[DFT (PBEsol)] wurtzite AlN doped with 8.33% La on the cation sites, relaxed lattice parameters and positions (zero stress), one Al₄₄La₄N₄₈ SQS, no configurational averaging: c-axis longitudinal speed of sound under open-circuit conditions = 9.45 km/s
[r2SCAN meta-GGA] wurtzite Al₀.₆₇Sc₀.₃₃N with hafnium substituted on 6.25% of cation sites and a compensating cation-vacancy concentration of 2.08% of cation sites, relaxed lattice parameters and positions (zero stress), one Al₂₈Sc₁₆Hf₃N₄₈ SQS, no configurational averaging: c-axis longitudinal speed of sound under open-circuit conditions = 7.90 km/s